| formula | space group | case | theory | remark | result |
|---|---|---|---|---|---|
| Rb₂HAsO₄·2H₂O | P2₁/c | - | r2SCAN | - | dE_g/dP 134 meV/GPa; theoretical dE_g/d ln V -3.38 eV; theoretical aV (lowest direct gap) -3.75 eV; bulk modulus B 25.2 GPa |
| lead cerium protactinium oxide (PbCePa₂O₈) | I4̄m2 | - | r2SCAN | - | dNN(Pa–O) 2.30 Å; dNN(Ce–O) 2.38 Å; dNN(Pb–O) 2.50 Å |
| Sc₂ZnGa₃ intermetallic | Fmmm | - | r2SCAN | - | Sc 3d PDOS per atom integrated over occupied states 2.0; occupied Sc 3d band centre relative to EF -1.81 eV; Zn 3d PDOS per atom integrated over occupied states 9.9; occupied Zn 3d band centre relative to EF -7.76 eV; Ga 4s PDOS per atom integrated over occupied states 1.1; occupied Ga 4s band centre relative to EF -7.22 eV |
| silver vanadium iodide (AgVI₄) | C2/m | - | HSE06 | - | largest sphere-integrated V moment magnitude 2.08 μ_B |
| TaCoIr₂ intermetallic | P4/mmm | - | r2SCAN | - | elastic constant C11 401 GPa; elastic constant C12 184 GPa; elastic constant C13 223 GPa; elastic constant C33 471 GPa; elastic constant C44 198 GPa; elastic constant C66 231 GPa |
| Y6SnTe3S2 | C2/m | 119Sn Mössbauer spectrum | r2SCAN+rVV10 | - | isomeric shift of Sn referred to CaSnO₃ or SnO₂ 1.88 mm/s; quadrupolar splitting for Sn -0.06 mm/s |
| magnesium ruthenium boride (Mg₂Ru₅B₄) | Pbam | - | r2SCAN | metallic, and in good metals electrons carry most of the heat | electronic contribution to the thermal conductivity (WF law, PBEsol, 300 K) 25 W/(m·K); ratio of bulk modulus to shear modulus 1.92; speed of sound (longitudinal) 7.20 km/s; speed of sound (transverse waves) 4.00 km/s; mean acoustic wave velocity 4.45 km/s; Debye temperature TD 593 K; minimum lattice contribution to the thermal conductivity 1.7 W/(m·K) |
| CsUO2(SeO3)Cl | P21/c | - | r2SCAN | - | effective mass of holes in the a direction 2.6 m0; mh* along b 13 m0; hole effective mass perpendicular to the ab plane 18 m0 |